MACE-MPA-0 (machine-learned potential) predicts that Ga5Al2P3Sb4 (space group R3m) has a heat of formation of -0.24 eV/atom.
rSCAN gives CaBF5 (space group Pmn21) (remark: doubtful: it includes the strain energy of another functional's geometry) a heat of formation of -3.55 eV/atom.
rVV10 predicts that Mn4Co3Ni (space group I4/mmm) has a heat of formation of -0.01 eV/atom.
r²SCAN+SOC gives CsRbCu2F6 (space group I422) a heat of formation of -2.30 eV/atom.
SevenNet-0 (machine-learned potential) predicts that PbZnTe2 (space group C2/m) has a heat of formation of -0.35 eV/atom.
optB88-vdW gives Pb3CdS4 (space group P4/mmm) (remark: doubtful: it includes the strain energy of another functional's geometry) a heat of formation of -0.69 eV/atom.
PET-OMAD-S (machine-learned potential) predicts that K2SiAsP (space group Ima2) has a heat of formation of -0.47 eV/atom.
SevenNet-l3i5 (machine-learned potential) predicts that Sc2Sb4O8BrCl (space group I4/mmm) has a heat of formation of -1.93 eV/atom.
MS0 predicts that LuAu4 (space group C2/m) (remark: doubtful: it includes the strain energy of another functional's geometry) has a heat of formation of -0.66 eV/atom.
r2SCAN predicts that NpSi3 (space group P4/mmm) has a heat of formation of -0.29 eV/atom.
SevenNet-l3i5 (machine-learned potential) gives La3Pt2CuIn3 (space group P-62m) a heat of formation of -0.83 eV/atom.
LDA predicts that BaFeTeO6 (space group P312) (remark: doubtful: it includes the strain energy of another functional's geometry) has a heat of formation of -1.96 eV/atom.
PBEsol predicts that MgCu2F8 (space group I422) has a heat of formation of -1.86 eV/atom.
vdW-DF3-opt2 predicts that La2GeCl2 (space group R-3m) has a heat of formation of -1.83 eV/atom.
SOGGA gives CaS2C2O6Cl6 (space group R-3) (remark: doubtful: it includes the strain energy of another functional's geometry) a heat of formation of -1.10 eV/atom.
RPA@r²SCAN gives TaC2 (space group P6/mmm) a heat of formation of 1.34 eV/atom.